DFT results

Q: What does r²SCAN molecular dynamics give for the recoil ejection of MoO from the surface of monolayer of MoS2, then modified (S replaced by O: 2.9 per nm²) (kick along the outward normal to the group MoO as a whole with ligands that it shared with its neighbours, which has 4 Mo-S, 1 Mo-O and 2 O-Mo bonds to the surface and whose Mo lies 1.66 Å below the highest atom, 1.40 nm² cell at 0 K, one trajectory after a recoil of 19.29 eV)?
A: The sum of the sphere-projected local magnetic moments on the MoO at 9.31 fs is 0.00 μ_B, the sum of the sphere-projected local magnetic moments on the MoO at 20.25 fs is 0.86 μ_B, the sum of the sphere-projected local magnetic moments on the MoO at 32.72 fs is 1.30 μ_B, the sum of the sphere-projected local magnetic moments on the MoO at 46.12 fs is 1.73 μ_B, the sum of the sphere-projected local magnetic moments on the MoO at 60.26 fs is 1.87 μ_B and the sum of the sphere-projected local magnetic moments on the MoO at 75.11 fs is 1.68 μ_B.